When SnCoFeCr (space group F-43m) is calculated with DFT-LDA, the formation energy is 0.09 eV/atom.
We ran SevenNet-l3i5 (machine-learned potential) on PdTl2Br6 (space group Fm-3m) and found that its formation energy is -0.65 eV/atom.
When Ag2SiSeTe2 (space group Cmc2_1) is calculated with DFT (r2SCAN), the formation energy is -0.15 eV/atom.
We ran DFT-LDA on Al2Hf4CF (space group P-3m1) (remark: doubtful: it includes the strain energy of another functional's geometry) and found that its formation energy is -0.88 eV/atom.
When PtCu2Ni (space group P4/mmm) is calculated with DFT (r2SCAN), the formation energy is -0.07 eV/atom.
When ZnTi2Ge (space group I4/mmm) is calculated with rev-vdW-DF2, the formation energy is -0.43 eV/atom.
When PdTi4 (space group I4/mmm) is calculated with PET-MAD-S 1.6 (machine-learned potential), the formation energy is -0.25 eV/atom.
When SrPd2Si2 (space group I4/mmm) is calculated with DFT-LDA, the formation energy is -0.82 eV/atom.
We ran DFT (PBEsol) on CuCoP (space group F-43m) and found that its formation energy is -0.27 eV/atom.
We ran PET-OMat-S (machine-learned potential) on Ca2PdRh (space group Fm-3m) and found that its formation energy is -0.45 eV/atom.
When Sn2Hg2MgSe5 (space group R3m) is calculated with DFT (PBEsol), the formation energy is -0.46 eV/atom.
When SnIn2SrO6 (space group R3) is calculated with r²SCAN+D3(BJ) (remark: doubtful: it includes the strain energy of another functional's geometry), the formation energy is -2.14 eV/atom.